When a random solid solution of Sr0.917Ca0.083Ta2O6 in Pnma is calculated with DFT (r2SCAN), the enthalpy of mixing is 1.4 meV per atom, the symmetric Margules parameter W is 0.161 eV per shared site, the calculated density is 7.62 g cm⁻³ and the volume expansion relative to Vegard's rule is 0.0 %. We ran DFT (r2SCAN) on a random solid solution of YNb0.1Ta0.9O4 in C2/c and found that its enthalpy of mixing is 0.1 meV per atom, its symmetric Margules parameter W is 0.006 eV per shared site, its calculated density is 7.34 g cm⁻³ and its volume expansion relative to Vegard's rule is 0.0 %.